Computed values

LAK on r²SCAN geometries gives an In atom (bonded to 5 O; to 4 O without the defect; 3.53 Å from the defect) at interstitial H (charge -1; as H on metal; nearest metals Ga at 1.5 Å, Ga at 2.6 Å, Ga at 2.9 Å, In at 2.9 Å and In at 3.3 Å) in amorphous ternary oxide containing indium and gallium in a mole ratio of 2 to 1 (remark: such values missed their lab check, which had only other elements; a learned potential made the glass; usually not the lowest form at this charge; includes a lasting rearrangement of the glass) a ¹¹⁵In C_Q of -269 MHz.

LAK on r²SCAN geometries gives an In atom (bonded to 5 O at 2.07 to 2.16 Å) in amorphous indium gallium zinc oxide with an atomic ratio of In:Ga:Zn = 3:1:2 (defect-free, quenched sample 2) (remark: such values missed their lab check, which had only other elements; a learned potential made the glass) a ¹¹⁵In C_Q of -165 MHz.

r²SCAN predicts that an In atom (bonded to 6 O at 2.11 to 2.23 Å) in amorphous ternary oxide containing indium and zinc in a mole ratio of 1 to 1 (defect-free, quenched sample 3) (remark: such values missed their lab check, which had only other elements; a learned potential made the glass; the sign means little, as η is near 1) has a ¹¹⁵In C_Q of -121 MHz and a quadrupolar asymmetry parameter ηQ of 1.

HSE06 on r²SCAN geometries predicts that an In atom (bonded to 6 O; 3.46 Å from the defect) at an O vacancy (charge 0; the missing O was bonded to 1 In and 2 Ga; nearest metals Ga at 1.6 Å, In at 1.7 Å, Ga at 2.4 Å, Zn at 2.6 Å and In at 3.4 Å) in amorphous indium gallium zinc oxide with an atomic ratio of In:Ga:Zn = 3:1:1 (remark: such values missed their lab check, which had only other elements; a learned potential made the glass) has a ¹¹⁵In C_Q of -224 MHz.

r²SCAN predicts that an In atom (bonded to 6 O; 3.51 Å from the defect) at an O vacancy holding one H (charge -1; as H on metal; the missing O was bonded to 1 In and 3 Ga; nearest metals Ga at 1.5 Å, Ga at 2.1 Å, Ga at 2.1 Å, In at 2.3 Å and In at 3.5 Å) in amorphous ternary oxide containing indium and gallium in a mole ratio of 1 to 5 (remark: such values missed their lab check, which had only other elements; a learned potential made the glass; metals trap two of the electrons, and in HSE06 such forms are almost never as stable as charge +1; the sign means little, as η is near 1) has a ¹¹⁵In C_Q of -147 MHz and a quadrupolar asymmetry parameter ηQ of 0.91.

LAK on r²SCAN geometries gives an In atom (bonded to 5 O; 2.77 Å from the defect) at interstitial H (charge -1; as a hydroxyl; nearest metals Zn at 2.4 Å, In at 2.7 Å, Ga at 2.7 Å, Zn at 2.7 Å and In at 2.8 Å) in amorphous indium gallium zinc oxide with an atomic ratio of In:Ga:Zn = 1:3:2 (remark: such values missed their lab check, which had only other elements; a learned potential made the glass; metals trap two of the electrons, and in HSE06 such forms are almost never as stable as charge +1; includes a lasting rearrangement of the glass) a ¹¹⁵In C_Q of 287 MHz.

LAK on r²SCAN geometries predicts that an In atom (bonded to 6 O; 2.63 Å from the defect) at interstitial H (charge +1; as a hydroxyl; nearest metals Zn at 2.6 Å, Zn at 2.6 Å, In at 2.6 Å, Zn at 2.8 Å and Zn at 2.8 Å) in amorphous indium gallium zinc oxide with an atomic ratio of In:Ga:Zn = 5:1:6 (remark: such values missed their lab check, which had only other elements; a learned potential made the glass; includes a lasting rearrangement of the glass) has a ¹¹⁵In C_Q of 93 MHz.

r²SCAN gives an In atom (bonded to 6 O at 2.11 to 2.23 Å) in amorphous indium gallium zinc oxide with an atomic ratio of In:Ga:Zn = 10:1:1 (defect-free, quenched sample 3) (remark: such values missed their lab check, which had only other elements; a learned potential made the glass) a ¹¹⁵In C_Q of 147 MHz and a quadrupolar asymmetry parameter ηQ of 0.55.

HSE06 on r²SCAN geometries predicts that an In atom (bonded to 4 O; to 5 O without the defect; 2.59 Å from the defect) at an O vacancy holding two H (charge +2; as one H on metal and a hydroxyl; the missing O was bonded to 3 In and 1 Ga; nearest metals Ga at 1.9 Å, In at 2.3 Å, In at 2.4 Å, In at 2.6 Å and In at 3.5 Å) in low-density a-InGaZnO4 (ρ = 5.53 g/cm³) (remark: such values missed their lab check, which had only other elements; a learned potential made the glass; includes a lasting rearrangement of the glass) has a ¹¹⁵In C_Q of -260 MHz.

r²SCAN with semicore states predicts that an In atom (bonded to 6 O at 2.10 to 2.46 Å) in amorphous In-Ga-Zn oxide (In:Ga:Zn = 4:2:3) (defect-free, quenched sample 2) (remark: such values missed their lab check, which had only other elements; a learned potential made the glass) has a ¹¹⁵In C_Q of -219 MHz.

HSE06 on r²SCAN geometries predicts that an In atom (bonded to 5 O at 2.05 to 2.23 Å) in In2O3 with an amorphous structure (defect-free, quenched sample 3) (remark: such values missed their lab check, which had only other elements; a learned potential made the glass) has a ¹¹⁵In C_Q of 127 MHz.

r²SCAN gives an In atom (bonded to 5 O; 3.02 Å from the defect) at interstitial H (charge -1; as H on metal; nearest metals Ga at 1.7 Å, In at 2.1 Å, In at 2.4 Å, Zn at 2.8 Å and In at 3.0 Å) in amorphous indium gallium zinc oxide with an atomic ratio of In:Ga:Zn = 1:2:1 (remark: such values missed their lab check, which had only other elements; a learned potential made the glass; usually not the lowest form at this charge; includes a lasting rearrangement of the glass) a ¹¹⁵In C_Q of 279 MHz and a quadrupolar asymmetry parameter ηQ of 0.49.